{"formula": "cubic strontium difluoride", "xc": "RPBE", "calculated smallest valence-to-conduction band gap at the same k-point [eV]": 6.886}
{"formula": "Sn5Ge5Si6", "sg": "Cm", "case": "biaxially strained by +1.5% in the (001) plane", "xc": "PBEsol", "V/N [Å³/atom]": 25.5}
{"formula": "magnesium difluoride", "sg": "Pa-3", "case": "5 GPa", "xc": "r2SCAN", "electron effective mass [m0]": 0.51}
{"formula": "lithium lead titanium hydride (LiPbTiH6)", "sg": "F-43m", "xc": "AM05", "calculated band gap [eV]": 0.00}
{"formula": "lithium indium cobalt oxide (LiInCo2O4)", "sg": "C2/m", "xc": "PBEsol", "V/N [Å³/atom]": 9.8}
{"formula": "potassium copper manganese sulfide (KCu3MnS4)", "sg": "P-43m", "xc": "PBEsol", "N(E) within ~0.2 eV of EF [states/eV per atom]": 0.581, "spin polarization P close to the Fermi level [%]": 100, "largest atomic spin magnetic moment [μB]": 2.439}
{"formula": "indium gallium antimonide (InGaSb2)", "sg": "P3m1", "xc": "PET-OMat-S+D3(BJ) (machine-learned potential)", "formation energy [eV/atom]": -0.03}
{"formula": "hafnium tungsten oxide (HfWO5)", "sg": "C2", "xc": "r2SCAN", "remark": "doubtful", "electron effective mass [m0]": 2.33}
{"formula": "TiTaCoAl3", "sg": "Amm2", "case": "+2.25% biaxial strain in the (010) plane", "xc": "r2SCAN", "N(E) within ~0.2 eV of EF [states/eV per atom]": 0.438, "strain energy [meV per atom]": 9.408, "average in-plane stress (tensile positive) [GPa]": 4.419}
{"formula": "monoclinic rubidium tantalate", "sg": "C2/m", "case": "uniaxial strain ∥ [010]: +3.6%", "xc": "HSE06@PBE", "calculated band gap [eV]": 5.26}
{"formula": "K4SbTaO6", "sg": "P3", "case": "uniaxial strain ∥ [0001]: -3%", "xc": "PBE", "strain energy [meV per atom]": 5.921, "uniaxial tensile stress (negative in compression) [GPa]": -3.699}
{"formula": "As3In2GaSe6Te3", "case": "sheet, in the unit cell of Sb3In2GaSe6Te3", "xc": "PBEsol", "remark": "doubtful", "ionization energy [eV]": 5.10}
{"formula": "ruthenium palladium nickel silicide (Ru2PdNi2Si10)", "sg": "R3m", "xc": "PBEsol", "N(E) within ~0.4 eV of EF [states/eV per atom]": 0.311}
{"formula": "intermetallic AuNi", "sg": "P4/mmm", "xc": "EAM (force field)", "remark": "doubtful: it relaxed to a cell whose proportions differ from the given one's by over 8%", "elastic stiffness coefficient c44 [GPa]": 67.36, "polycrystalline Poisson's ratio ν (Hill average)": 0.382}
{"formula": "KBSi2O6", "sg": "P212121", "case": "at 1.5 GPa", "xc": "r2SCAN+D3(BJ)-ATM", "calculated band gap [eV]": 6.37}
{"formula": "HfMoS4", "sg": "P-4m2", "case": "on the lattice of HfZrS4", "xc": "PBEsol", "calculated band gap [eV]": 0.00}
{"formula": "intermetallic CoCu", "sg": "P63/mmc", "xc": "PET-OMat-S (machine-learned potential)", "formation energy [eV/atom]": 0.15}
{"formula": "Ag2PdSn", "sg": "Pm", "case": "+1% biaxial strain in the (001) plane", "xc": "PBEsol", "N(E) within ~0.2 eV of EF [states/eV per atom]": 0.401}
{"formula": "Cd2SSe", "sg": "Cm", "case": "Cm ordered phase, 50% dissimilar pairs", "xc": "r2SCAN", "V/N [Å³/atom]": 27.2}
{"formula": "In2AlP2As", "sg": "P3m1", "xc": "SevenNet-0 (machine-learned potential)", "compression modulus [GPa]": 55}
{"formula": "cadmium zinc tin oxide (CdZnSn2O6)", "sg": "R3", "case": "uniaxial strain ∥ [11-20]: -0.5%", "xc": "r2SCAN", "strain energy [meV per atom]": 0.190, "uniaxial tensile stress (negative in compression) [GPa]": -0.912}
{"formula": "B5P2As2Sb", "sg": "I-4m2", "xc": "PBE", "harmonic average of the effective mass of holes over crystal directions [m0]": 0.263}
{"formula": "hafnium(IV) selenide", "sg": "P-3m1", "case": "2 GPa", "xc": "PBE+D3(BJ)", "V/N [Å³/atom]": 23.1}
{"formula": "GeSi7", "sg": "P-43m", "xc": "SevenNet-0 (machine-learned potential)", "ΔE relative to P1 [meV per atom]": -0.59}
{"formula": "manganese ruthenium palladium nitride (Mn6RuPdN2)", "sg": "P4/mmm", "xc": "PBE", "remark": "doubtful", "formation energy [eV/atom]": -0.24}
{"formula": "hafnium(IV) sulfide", "case": "sheet, in the unit cell of PtS2", "xc": "r2SCAN", "remark": "without LO-TO splitting", "maximum zone-center phonon frequency (no LO-TO splitting) [cm^-1]": 348}
{"formula": "Y2PbSnO6", "sg": "R32", "xc": "optB88-vdW", "V/N [Å³/atom]": 15.6}
{"formula": "silicon(IV) selenide", "sg": "P3121", "xc": "HSE06@PBE", "calculated smallest valence-to-conduction band gap at the same k-point [eV]": 2.686}
{"formula": "nickel indium antimonide (Ni2InSb)", "sg": "Pmn21", "case": "uniaxial strain ∥ [001]: -3%", "xc": "r2SCAN", "N(E) within ~0.2 eV of EF [states/eV per atom]": 0.423}
{"formula": "TlAuNP", "sg": "R3m", "case": "at 3 GPa", "xc": "SevenNet-l3i5 (machine-learned potential)", "V/N [Å³/atom]": 18.8}
{"formula": "intermetallic MoCo2Al", "sg": "Fm-3m", "xc": "PW91", "remark": "doubtful", "V/N [Å³/atom]": 12.8}
{"formula": "TaNbMoSi6", "sg": "P2", "xc": "r2SCAN", "N(E) within ~0.2 eV of EF [states/eV per atom]": 0.288}